Formula; Space group; Method; Result; expt.
SrSnSe2; No. 26; vdW-DF; electron effective mass m* 0.19 m0; -
yttrium phosphide (YP); No. 63; WC; calculated energy gap 0.00 eV; YP (Fm-3m): band gap = 1.0 eV